Computed values

[DFT-HSE06] TaPd₂P₂ (P3̄m1): electronic density of states near the Fermi level (within about 0.2 eV) = 0.319 states/eV per atom, GH = 49.74 GPa, E_VRH = 136.6 GPa, stiffness matrix element C11 = 253.5 GPa, stiffness matrix element C12 = 132.8 GPa, stiffness matrix element C13 = 155.9 GPa
[DFT-HSE06] Cu2STe (R3m): electronic density of states near the Fermi level (within about 0.2 eV) = 0.576 states/eV per atom
[DFT-PBEsol] BaMgCu₂ (R3̄m): electronic density of states near the Fermi level (within about 0.2 eV) = 0.565 states/eV per atom, ⟨vF⟩ = 5.250 10⁵ m/s, GH = 16.13 GPa, E_VRH = 42.70 GPa, stiffness matrix element C11 = 78.61 GPa, stiffness matrix element C12 = 43.90 GPa
[DFT (LDA)] Zr₄CuZn (P4/mmm), constrained to the Ti₄CuZn lattice: electronic density of states near the Fermi level (within about 0.2 eV) = 0.801 states/eV per atom